wurtzite AlN with In on 16.7% of the cation sites and La on 16.7% of the cation sites, stress-free, one quasi-random Al32In8La8N48 cell by DFT-LDA (remark: the same calculation in r2SCAN+rVV10 missed its lab check) → ordinary component of the high-frequency dielectric tensor, E ⊥ c 6.02, ε∞ (E ∥ c) 6.12
wurtzite GaN co-doped with Ca (8.33% of cation sites) and Ti (8.33% of cation sites), film orientation (0001), 0% biaxial strain, Ga40Ca4Ti4N48 simulation cell, one quasi-random structure by DFT (PBEsol) (remark: the same calculation in r2SCAN+rVV10 missed its lab check) → ordinary component of the high-frequency dielectric tensor, E ⊥ c 6.30, ε∞ (E ∥ c) 6.58